Ni₂Cu (I4/mmm, no. 139), under biaxial strain of +2% in the (001) plane, other dimensions fixed by PBEsol => density of states within about 0.2 eV of the Fermi energy 1.449 states/eV per atom, Fermi-surface average of vF 2.193 10⁵ m/s, spin polarization near EF -71.55 %, largest local spin magnetic moment μ_spin 0.481 μB, energy relative to the unstrained structure 10.84 meV per atom, average in-plane normal stress (+ tensile, − compressive) 7.846 GPa
Na₂ZnSiSe₄ (P3̄m1, no. 164) by PBE+D3(BJ) => density 3.913 g/cm³, average nearest-neighbor distance ⟨dNN⟩ 2.584 Å, lattice parameter a 3.673 Å, c-axis length 16.54 Å, average distance from the Na site to its 2 nearest neighbors 2.691 Å
NaIn₅S₈ (F4̄3m, no. 216) by PBE => average volume per atom 24.7 A^3/atom
WMoSTe₃ (P3m1, no. 156), ε_[112̄0] = -2%, uniaxial by rev-vdW-DF2 (remark: doubtful) => hole effective mass mh* harmonically averaged over directions 1.288 m₀
ScIn₂Ga₃N₆ (P31m, no. 157) by MACE-MPA-0 (machine-learned potential) => average volume per atom 13.6 A^3/atom
Si₅C₃Ge₂ (I4̄m2, no. 119) by PET-MAD-S 1.6 (machine-learned potential) => modulus of rigidity (Hill average) 83.92 GPa, polycrystalline Young's modulus (Hill) 210.6 GPa, C11 214.7 GPa, C12 83.98 GPa, C13 109.6 GPa, C33 269.1 GPa
Na2ZnBr4 (Pnma), -0.75% biaxial strain in the (001) plane by PBEsol => energy relative to the unstrained structure 0.319 meV per atom, average in-plane normal stress (+ tensile, − compressive) -0.164 GPa
MoAg (P4/mmm), +1.2% biaxial strain in the (001) plane by AM05 => density of states within about 0.2 eV of the Fermi energy 0.716 states/eV per atom, Fermi-surface average of vF 5.867 10⁵ m/s, average in-plane normal stress (+ tensile, − compressive) 4.315 GPa
Sn₃Pb₃SeS₂Te₃ (Cm, no. 8) by rVV10 => average volume per atom 31.1 A^3/atom
L10 MnPd, [100], [001] shear strain component = +1.8% by PBE => largest local spin magnetic moment μ_spin 3.799 μB, energy relative to the unstrained structure 1.346 meV per atom, shear stress 1.627 GPa [experimental value: unstrained MnPd (CuAuI type, P4/mmm): ordered moment 4.4 μB (for Mn, 298 K, neutron diffraction)]
Pb₄SnSeTe₄ (Imm2, no. 44), ε_[001] = +1.2%, uniaxial by GFN1-xTB (tight binding) => energy relative to the unstrained structure 0.682 meV per atom, stress along the uniaxial loading direction (positive for tension) 0.650 GPa
Eu₂CrMnBi₄ (Imm2, no. 44) by PET-OMat-S (machine-learned potential) => modulus of rigidity (Hill average) 22.69 GPa, polycrystalline Young's modulus (Hill) 55.32 GPa, ν (Hill average) 0.219, polycrystalline P-wave velocity 2.657 km s⁻¹, polycrystalline transverse sound velocity 1.594 km s⁻¹, ΘD (elastic) 170.9 K
VPtS4 (P2/m) by LDA => density of states within about 0.2 eV of the Fermi energy 0.438 states/eV per atom, spin polarization near EF 71.81 %, largest local spin magnetic moment μ_spin 1.006 μB
GaSbSe₂Te, sheet, biaxial in-plane strain ε = +4.5% by PBEsol (remark: doubtful) => E_vac − E_CBM 5.46 eV
KAg₂Cl₃ (Immm, no. 71) by LDA => calculated Eg 1.60 eV
RuNbO4 (Cmmm) by SevenNet-0 (machine-learned potential) => average volume per atom 11.6 A^3/atom